DFT results

Formula & Case & Method & Remark & Result \\
\hline
C(CHCH$_2$)CCCHCH ring adsorbed on Ru(10-15) & - & r2SCAN+rVV10//rev-vdW-DF2 & the same calculation in rev-vdW-DF2 missed its lab check & formation energy with CH$_4$(g) and H$_2$(g) as reference states 6.49 eV \\
interstitial O in amorphous InGaZnO4 (cooled at 3 K/ps) & at a site where it rests at charge 0 as a peroxide ion, with O bonded to In at 2.19 Å, In at 2.22 Å, Zn at 2.26 Å, and O bonded to Ga at 2.10 Å, Zn at 2.11 Å, Fermi level at the conduction band minimum, against ½O2 & DD-PBE0 & a learned potential made the glass; not checked against measurements, and a related check on crystals missed; a single hole may be bound too weakly; one site in one model & charged-state formation energy (q = -1) -0.18 eV \\
AlH$_3$I adsorbed on the Mo(110) surface & - & RPBE//rev-vdW-DF2 & the same calculation in rev-vdW-DF2 missed its lab check; some starts fell apart, so it may be short-lived & formation energy relative to Al(s), HI(g) and H$_2$(g) -2.79 eV \\